Computed values

HSE06+D3(BJ) run on an O vacancy near the interface of amorphous HfO2 on monolayer MoS2, 5.0 Å into the amorphous HfO2 from interface 2, at a site bonded to 3 Hf (remark: one site in one model; one charge is only metastable; the defect moves or rebonds away from this site; not converged with the cell's size; a lower structure may be missing; this method missed its lab check; includes rebonding) finished: Franck–Condon level for the +1 → +2 charge change, measured up from the VBM of monolayer MoS2 = 0.99 eV, ΔQ between the relaxed geometries of charge states +2 and +1 = 17.9 amu^½ Å